DFT results

Rb₂UTe₃ [C2/m]; r2SCAN+rVV10; m*$_{DOS}$ (electrons): 12 mₑ; effective conduction band density of states (300 K): 1e+21 cm^-3; energy separation to the next conduction band of the same spin: 0.02 eV; hole mass: 4.0 mₑ; m*$_{DOS}$,h: 6.2 mₑ; effective density of states in the valence band at 300 K: 3.9e+20 cm^-3
CaZnCl4 [I41/a]; r²SCAN; m*$_{DOS}$ (electrons): 0.61 mₑ; effective conduction band density of states (300 K): 1.2e+19 cm^-3; energy of the next conduction band above the lowest one: 1.03 eV; hole mass: 4.0 mₑ; m*$_{DOS}$,h: 7.6 mₑ; effective density of states in the valence band at 300 K: 5.3e+20 cm^-3
Al$_{2}$SiSe [I-42d]; r²SCAN; m*$_{DOS}$ (electrons): 0.63 mₑ; effective conduction band density of states (300 K): 1.3e+19 cm^-3; energy of the next conduction band above the lowest one: 0.00 eV; hole mass: 0.59 mₑ; m*$_{DOS}$,h: 2.3 mₑ; effective density of states in the valence band at 300 K: 8.6e+19 cm^-3
Cs2LiPO4 [Cmc21]; r²SCAN; m*$_{DOS}$ (electrons): 0.45 mₑ; effective conduction band density of states (300 K): 7.5e+18 cm^-3; energy of the next conduction band above the lowest one: 0.74 eV; hole mass: 6.9 mₑ; m*$_{DOS}$,h: 12 mₑ; effective density of states in the valence band at 300 K: 1.1e+21 cm^-3
Ba$_{3}$Ge$_{2}$As$_{4}$ [C2/c]; r2SCAN+rVV10; m*$_{DOS}$ (electrons): 0.70 mₑ; effective conduction band density of states (300 K): 1.5e+19 cm^-3; energy of the next conduction band above the lowest one: 0.44 eV; hole mass: 1.0 mₑ; m*$_{DOS}$,h: 1.6 mₑ; effective density of states in the valence band at 300 K: 5.1e+19 cm^-3
YbRe$_{2}$O$_{8}$ [P-3m1]; r2SCAN+rVV10; m*$_{DOS}$ (electrons): 2.1 mₑ; effective conduction band density of states (300 K): 7.6e+19 cm^-3; energy of the next conduction band above the lowest one: 0.00 eV; hole mass: 32 mₑ; energy spacing of the two uppermost valence bands: 0.00 eV
Pd$_{2}$SBr$_{2}$ [I4$_{1}$/amd]; r2SCAN+rVV10; m*$_{DOS}$ (electrons): 2.8 mₑ; effective conduction band density of states (300 K): 1.2e+20 cm^-3; energy of the next conduction band above the lowest one: 0.65 eV; hole mass: 1.1 mₑ; m*$_{DOS}$,h: 2.2 mₑ; effective density of states in the valence band at 300 K: 8.1e+19 cm^-3
FeAuO$_{4}$ [I4$_{1}$md]; r2SCAN+U; m*$_{DOS}$ (electrons): 2.3 mₑ; effective conduction band density of states (300 K): 8.5e+19 cm^-3; energy separation to the next conduction band of the same spin: 0.26 eV; hole mass: 1.7 mₑ; m*$_{DOS}$,h: 4.5 mₑ; effective density of states in the valence band at 300 K: 2.4e+20 cm^-3
C18H12N4 [P-1]; r2SCAN+rVV10; m*$_{DOS}$ (electrons): 3.3 mₑ; effective conduction band density of states (300 K): 1.5e+20 cm^-3; energy of the next conduction band above the lowest one: 1.02 eV; hole mass: 0.86 mₑ; m*$_{DOS}$,h: 2.8 mₑ; effective density of states in the valence band at 300 K: 1.2e+20 cm^-3
scheelite LuNbO4 [I41/a]; r²SCAN; m*$_{DOS}$ (electrons): 4.9 mₑ; effective conduction band density of states (300 K): 2.7e+20 cm^-3; energy of the next conduction band above the lowest one: 0.00 eV; hole mass: 2.9 mₑ; m*$_{DOS}$,h: 4.8 mₑ; effective density of states in the valence band at 300 K: 2.6e+20 cm^-3
C12H10Br2CdN4S4 [P21212]; r2SCAN+rVV10; m*$_{DOS}$ (electrons): 3.4 mₑ; effective conduction band density of states (300 K): 1.6e+20 cm^-3; energy of the next conduction band above the lowest one: 0.00 eV; hole mass: 5.4 mₑ; m*$_{DOS}$,h: 7.8 mₑ; effective density of states in the valence band at 300 K: 5.5e+20 cm^-3
Ba$_{2}$HfF$_{8}$ [Pnma]; r²SCAN; m*$_{DOS}$ (electrons): 8.1 mₑ; effective conduction band density of states (300 K): 5.8e+20 cm^-3; energy of the next conduction band above the lowest one: 0.00 eV; hole mass: 40 mₑ; m*$_{DOS}$,h: 28 mₑ; effective density of states in the valence band at 300 K: 3.6e+21 cm^-3
CsSmSiS4 [P212121]; r2SCAN+rVV10; m*$_{DOS}$ (electrons): 3.1 mₑ; effective conduction band density of states (300 K): 1.4e+20 cm^-3; energy of the next conduction band above the lowest one: 0.00 eV; hole mass: 2.0 mₑ; m*$_{DOS}$,h: 4.2 mₑ; effective density of states in the valence band at 300 K: 2.2e+20 cm^-3
InWO$_{4}$Cl [C2/m]; r²SCAN; m*$_{DOS}$ (electrons): 3.4 mₑ; effective conduction band density of states (300 K): 1.6e+20 cm^-3; energy of the next conduction band above the lowest one: 0.37 eV; hole mass: 5.8 mₑ; m*$_{DOS}$,h: 6.5 mₑ; effective density of states in the valence band at 300 K: 4.2e+20 cm^-3
Cs$_{2}$TlVOF$_{5}$ [I4mm]; r2SCAN+U; m*$_{DOS}$ (electrons): 13 mₑ; effective conduction band density of states (300 K): 1.1e+21 cm^-3; energy separation to the next conduction band of the same spin: 0.00 eV; exchange splitting between the conduction band minima of the two spin channels: 0.76 eV; m*$_{DOS}$,h: 18 mₑ; effective density of states in the valence band at 300 K: 2e+21 cm^-3
C$_{23}$H$_{14}$N$_{2}$ [P2$_{1}$]; r2SCAN+rVV10; m*$_{DOS}$ (electrons): 7.7 mₑ; effective conduction band density of states (300 K): 5.4e+20 cm^-3; energy of the next conduction band above the lowest one: 0.00 eV; hole mass: 5.0 mₑ; m*$_{DOS}$,h: 6.8 mₑ; effective density of states in the valence band at 300 K: 4.5e+20 cm^-3
K2CeSc2S6 [C2/m]; r2SCAN+rVV10; m*$_{DOS}$ (electrons): 36 mₑ; effective conduction band density of states (300 K): 5.3e+21 cm^-3; energy of the next conduction band above the lowest one: 0.15 eV; hole mass: 1.3 mₑ; m*$_{DOS}$,h: 2.6 mₑ; effective density of states in the valence band at 300 K: 1.1e+20 cm^-3
Cu2Cr3TaS8 [Pmna]; r²SCAN; m*$_{DOS}$ (electrons): 0.69 mₑ; effective conduction band density of states (300 K): 1.4e+19 cm^-3; energy separation to the next conduction band of the same spin: 0.12 eV; hole mass: 0.65 mₑ; m*$_{DOS}$,h: 0.88 mₑ; effective density of states in the valence band at 300 K: 2.1e+19 cm^-3
tetradymite-type Bi2Te2Se [R-3m]; r2SCAN+rVV10; m*$_{DOS}$ (electrons): 0.13 mₑ; effective conduction band density of states (300 K): 1.2e+18 cm^-3; energy of the next conduction band above the lowest one: 0.67 eV; hole mass: 0.25 mₑ; m*$_{DOS}$,h: 0.23 mₑ; effective density of states in the valence band at 300 K: 2.8e+18 cm^-3
C$_{20}$H$_{15}$N$_{2}$OP [P-1]; r2SCAN+rVV10; m*$_{DOS}$ (electrons): 9.9 mₑ; effective conduction band density of states (300 K): 7.9e+20 cm^-3; energy of the next conduction band above the lowest one: 0.00 eV; hole mass: 15 mₑ; m*$_{DOS}$,h: 10 mₑ; effective density of states in the valence band at 300 K: 7.9e+20 cm^-3
Li$_{3}$YBr$_{4}$Cl$_{2}$ [C2]; r2SCAN+rVV10; m*$_{DOS}$ (electrons): 3.2 mₑ; effective conduction band density of states (300 K): 1.4e+20 cm^-3; energy of the next conduction band above the lowest one: 0.05 eV; hole mass: 1.3 mₑ; m*$_{DOS}$,h: 2.2 mₑ; effective density of states in the valence band at 300 K: 8.2e+19 cm^-3
BaMgSe$_{2}$ [Pnma]; r2SCAN+rVV10; m*$_{DOS}$ (electrons): 0.48 mₑ; effective conduction band density of states (300 K): 8.2e+18 cm^-3; energy of the next conduction band above the lowest one: 0.33 eV; hole mass: 0.63 mₑ; m*$_{DOS}$,h: 1.8 mₑ; effective density of states in the valence band at 300 K: 5.9e+19 cm^-3
ordered Rb$_{3}$OBr$_{0.5}$Cl$_{0.5}$ [Cmmm]; r2SCAN+rVV10; m*$_{DOS}$ (electrons): 0.38 mₑ; effective conduction band density of states (300 K): 5.8e+18 cm^-3; energy of the next conduction band above the lowest one: 1.46 eV; hole mass: 1.6 mₑ; m*$_{DOS}$,h: 3.4 mₑ; effective density of states in the valence band at 300 K: 1.6e+20 cm^-3
KCd(NO$_{2}$)$_{3}$ [R3]; r²SCAN; m*$_{DOS}$ (electrons): 30 mₑ; effective conduction band density of states (300 K): 4.2e+21 cm^-3; energy of the next conduction band above the lowest one: 0.01 eV; hole mass: 1.8 mₑ; m*$_{DOS}$,h: 8.3 mₑ; effective density of states in the valence band at 300 K: 6e+20 cm^-3
C$_{8}$H$_{14}$CdCl$_{2}$N$_{6}$O$_{2}$ [P-1]; r2SCAN+rVV10; m*$_{DOS}$ (electrons): 4.4 mₑ; effective conduction band density of states (300 K): 2.3e+20 cm^-3; energy of the next conduction band above the lowest one: 0.15 eV; hole mass: 16 mₑ; m*$_{DOS}$,h: 11 mₑ; effective density of states in the valence band at 300 K: 8.8e+20 cm^-3
PbLuCuS3 [Cmcm]; r²SCAN; m*$_{DOS}$ (electrons): 1.5 mₑ; effective conduction band density of states (300 K): 4.6e+19 cm^-3; energy of the next conduction band above the lowest one: 0.34 eV; hole mass: 1.6 mₑ; m*$_{DOS}$,h: 3.3 mₑ; effective density of states in the valence band at 300 K: 1.5e+20 cm^-3
SrEuNiO$_{2}$Br$_{2}$ [I4mm]; r2SCAN+U; m*$_{DOS}$ (electrons): 16 mₑ; effective conduction band density of states (300 K): 1.6e+21 cm^-3; energy separation to the next conduction band of the same spin: 1.12 eV; m*$_{DOS}$,h: 25 mₑ; effective density of states in the valence band at 300 K: 3e+21 cm^-3; energy offset ΔE to the next same-spin valence band: 0.00 eV
Ba$_{3}$ScAs$_{3}$ [P2$_{1}$/c]; r2SCAN+rVV10; m*$_{DOS}$ (electrons): 3.2 mₑ; effective conduction band density of states (300 K): 1.4e+20 cm^-3; energy of the next conduction band above the lowest one: 0.00 eV; hole mass: 3.5 mₑ; m*$_{DOS}$,h: 5.9 mₑ; effective density of states in the valence band at 300 K: 3.6e+20 cm^-3
C$_{12}$H$_{8}$O$_{4}$ [P-1]; r2SCAN+rVV10; m*$_{DOS}$ (electrons): 5.4 mₑ; effective conduction band density of states (300 K): 3.2e+20 cm^-3; energy of the next conduction band above the lowest one: 0.15 eV; hole mass: 2.9 mₑ; m*$_{DOS}$,h: 2.7 mₑ; effective density of states in the valence band at 300 K: 1.1e+20 cm^-3
Na$_{4}$ZnP$_{2}$ [R-3m]; r2SCAN+rVV10; m*$_{DOS}$ (electrons): 0.24 mₑ; effective conduction band density of states (300 K): 2.9e+18 cm^-3; energy of the next conduction band above the lowest one: 2.22 eV; hole mass: 1.5 mₑ; m*$_{DOS}$,h: 3.6 mₑ; effective density of states in the valence band at 300 K: 1.7e+20 cm^-3
CuGaF6 [R-3]; r²SCAN; m*$_{DOS}$ (electrons): 24 mₑ; effective conduction band density of states (300 K): 2.9e+21 cm^-3; energy separation to the next conduction band of the same spin: 0.02 eV; hole mass: 13 mₑ; m*$_{DOS}$,h: 19 mₑ; effective density of states in the valence band at 300 K: 2.1e+21 cm^-3
CsCuSnF$_{6}$ [P312]; r²SCAN; m*$_{DOS}$ (electrons): 0.70 mₑ; effective conduction band density of states (300 K): 1.5e+19 cm^-3; energy of the next conduction band above the lowest one: 3.36 eV; energy spacing of the two uppermost valence bands: 0.00 eV